Formula & Space group & System & Functional & Cutoff frequency for 50% of the phonon heat transport in 100 nm grains [1/cm] & Cutoff frequency for 90% of the phonon heat transport in 100 nm grains [1/cm] \\
\hline
TiBaO$_{3}$ & C2/c & absolute temperature 300 K & DFT (r2SCAN) & 71 & 368 \\
Eu$_{2}$SmLiO$_{4}$ & Pnma & absolute temperature 600 K & DFT (r2SCAN) & 56 & 166 \\
Sr$_{2}$BaAs$_{4}$ & Fdd2 & absolute temperature 300 K & r²SCAN+rVV10 & 38 & 91 \\
MnGa2Se4 & I-4 & at 600 K & DFT (r2SCAN) & 44 & 87 \\